Computed values

unimolecular rate theory on PBE0-D3(BJ) run on gaseous CuCl, 10 Pa mixed with 100 Pa of N2 (remark: the same calculation in ωB97M-V missed its lab check on main-group rates; the vapour is mostly oligomers, which may decompose faster; faster routes may be missing) finished: upper bound on the total one-step unimolecular decomposition rate through monomers, as log10(k/s⁻¹), at 100 °C = -60.6, upper bound on the total one-step unimolecular decomposition rate through monomers, as log10(k/s⁻¹), at 200 °C = -44.6, upper bound on the total one-step unimolecular decomposition rate through monomers, as log10(k/s⁻¹), at 300 °C = -34.2, upper bound on the total one-step unimolecular decomposition rate through monomers, as log10(k/s⁻¹), at 400 °C = -27.0
unimolecular rate theory on ωB97M(2)//PBE0-D3(BJ) run on gaseous ScBr3, 10 Pa mixed with 100 Pa of N2 (remark: the same calculation in ωB97M-V missed its lab check on main-group rates; the vapour is mostly oligomers, which may decompose faster; faster routes may be missing) finished: upper bound on the total one-step unimolecular decomposition rate through monomers, as log10(k/s⁻¹), at 100 °C = -52.5, upper bound on the total one-step unimolecular decomposition rate through monomers, as log10(k/s⁻¹), at 200 °C = -37.2, upper bound on the total one-step unimolecular decomposition rate through monomers, as log10(k/s⁻¹), at 300 °C = -27.4, upper bound on the total one-step unimolecular decomposition rate through monomers, as log10(k/s⁻¹), at 400 °C = -20.5
unimolecular rate theory on PBE0-D3(BJ) run on gaseous ScCl3, 10 Pa mixed with 100 Pa of N2 (remark: the same calculation in ωB97M-V missed its lab check on main-group rates; the vapour is mostly oligomers, which may decompose faster; faster routes may be missing) finished: upper bound on the total one-step unimolecular decomposition rate through monomers, as log10(k/s⁻¹), at 100 °C = -61.5, upper bound on the total one-step unimolecular decomposition rate through monomers, as log10(k/s⁻¹), at 200 °C = -44.3, upper bound on the total one-step unimolecular decomposition rate through monomers, as log10(k/s⁻¹), at 300 °C = -33.3, upper bound on the total one-step unimolecular decomposition rate through monomers, as log10(k/s⁻¹), at 400 °C = -25.5
unimolecular rate theory on ωB97M-V//PBE0-D3(BJ) run on gaseous CuI, 10 Pa mixed with 100 Pa of N2 (remark: this method missed its lab check on main-group rates; the vapour is mostly oligomers, which may decompose faster; faster routes may be missing) finished: upper bound on the total one-step unimolecular decomposition rate through monomers, as log10(k/s⁻¹), at 100 °C = -45.9, upper bound on the total one-step unimolecular decomposition rate through monomers, as log10(k/s⁻¹), at 200 °C = -33.1, upper bound on the total one-step unimolecular decomposition rate through monomers, as log10(k/s⁻¹), at 300 °C = -24.7, upper bound on the total one-step unimolecular decomposition rate through monomers, as log10(k/s⁻¹), at 400 °C = -18.9
unimolecular rate theory on r²SCAN-D4//PBE0-D3(BJ) run on gaseous NiCl2, 10 Pa mixed with 100 Pa of N2 (remark: the same calculation in ωB97M-V missed its lab check on main-group rates; the vapour is mostly oligomers, which may decompose faster; faster routes may be missing) finished: upper bound on the total one-step unimolecular decomposition rate through monomers, as log10(k/s⁻¹), at 100 °C = -49.0, upper bound on the total one-step unimolecular decomposition rate through monomers, as log10(k/s⁻¹), at 200 °C = -35.1, upper bound on the total one-step unimolecular decomposition rate through monomers, as log10(k/s⁻¹), at 300 °C = -26.2, upper bound on the total one-step unimolecular decomposition rate through monomers, as log10(k/s⁻¹), at 400 °C = -20.6
unimolecular rate theory on CCSD(T)//PBE0-D3(BJ) run on gaseous Sc(N(CH3)2)3, 10 Pa in 100 Pa of N2 (remark: the same calculation in ωB97M-V missed its lab check on main-group rates; the vapour is mostly oligomers, which may decompose faster; faster routes may be missing) finished: upper bound on the total one-step unimolecular decomposition rate through monomers, as log10(k/s⁻¹), at 100 °C = -19.5, upper bound on the total one-step unimolecular decomposition rate through monomers, as log10(k/s⁻¹), at 200 °C = -9.9, upper bound on the total one-step unimolecular decomposition rate through monomers, as log10(k/s⁻¹), at 300 °C = -3.6, upper bound on the total one-step unimolecular decomposition rate through monomers, as log10(k/s⁻¹), at 400 °C = 0.8, temperature at which an upper bound on the total one-step unimolecular decomposition rate by way of monomers reaches 0.01 s⁻¹ = 335 °C
unimolecular rate theory on CCSD(T)//PBE0-D3(BJ) run on gaseous RhCl3, 10 Pa mixed with 100 Pa of N2 (remark: the same calculation in ωB97M-V missed its lab check on main-group rates; the vapour is mostly oligomers, which may decompose faster; faster routes may be missing; the fastest channel needs a change of spin, so may be far slower; a ground state's spin is unsure; the program warned about an electronic state) finished: upper bound on the total one-step unimolecular decomposition rate through monomers, as log10(k/s⁻¹), at 100 °C = -27.5, upper bound on the total one-step unimolecular decomposition rate through monomers, as log10(k/s⁻¹), at 200 °C = -17.9, upper bound on the total one-step unimolecular decomposition rate through monomers, as log10(k/s⁻¹), at 300 °C = -11.6, upper bound on the total one-step unimolecular decomposition rate through monomers, as log10(k/s⁻¹), at 400 °C = -7.3, temperature at which an upper bound on the total one-step unimolecular decomposition rate by way of monomers reaches 0.01 s⁻¹ = 640 °C